{"compound": "In4Mg4Nd3", "space_group": "Immm", "method": "r2SCAN+rVV10", "shear modulus of elasticity [GPa]": 39, "Young's modulus [GPa]": 95}
{"compound": "Co7Ge6Zr4", "space_group": "Im-3m", "method": "DFT-r2SCAN", "shear modulus of elasticity [GPa]": 107, "Young's modulus [GPa]": 263}
{"compound": "Cu2Ge2Y", "space_group": "I4/mmm", "method": "DFT-PBEsol", "shear modulus of elasticity [GPa]": 61, "Young's modulus [GPa]": 154}
{"compound": "Bi4InSe7", "space_group": "R-3m", "method": "r2SCAN+rVV10", "shear modulus of elasticity [GPa]": 19, "Young's modulus [GPa]": 48}
{"compound": "Bi2CoTi4", "space_group": "I4/mcm", "method": "DFT-r2SCAN", "shear modulus of elasticity [GPa]": 55, "Young's modulus [GPa]": 136}
{"compound": "Cu3NdNi4O12", "space_group": "Im-3", "method": "DFT-r2SCAN", "shear modulus of elasticity [GPa]": 101, "Young's modulus [GPa]": 263}
{"compound": "Fe3Sc2Si", "space_group": "P6_3/mmc", "method": "DFT-r2SCAN", "shear modulus of elasticity [GPa]": 90, "Young's modulus [GPa]": 217}
{"compound": "Na2MnO3", "space_group": "C2/m", "method": "r2SCAN+rVV10", "shear modulus of elasticity [GPa]": 80, "Young's modulus [GPa]": 197}
{"compound": "Ni4SnGe3", "space_group": "Imm2", "method": "DFT-r2SCAN", "shear modulus of elasticity [GPa]": 49, "Young's modulus [GPa]": 132}
{"compound": "zinc blende BeSe", "space_group": "F-43m", "method": "r2SCAN+rVV10", "shear modulus of elasticity [GPa]": 57, "Young's modulus [GPa]": 139}
{"compound": "As2O6Sr", "space_group": "P6_3/mcm", "method": "DFT-r2SCAN", "shear modulus of elasticity [GPa]": 63, "Young's modulus [GPa]": 161}
{"compound": "CaLa3Si8", "space_group": "P-4m2", "method": "DFT-r2SCAN", "shear modulus of elasticity [GPa]": 44, "Young's modulus [GPa]": 110}
{"compound": "MgMoSe4Ti", "space_group": "Cm", "method": "DFT-r2SCAN", "shear modulus of elasticity [GPa]": 38, "Young's modulus [GPa]": 98}
{"compound": "TeYb", "space_group": "Fm-3m", "method": "DFT-r2SCAN", "shear modulus of elasticity [GPa]": 31, "Young's modulus [GPa]": 75}
{"compound": "Cs2O3Zr", "space_group": "Cmcm", "method": "DFT-r2SCAN", "shear modulus of elasticity [GPa]": 20, "Young's modulus [GPa]": 52}
{"compound": "B33 HfPt", "space_group": "Cmcm", "method": "DFT-r2SCAN", "shear modulus of elasticity [GPa]": 62, "Young's modulus [GPa]": 169}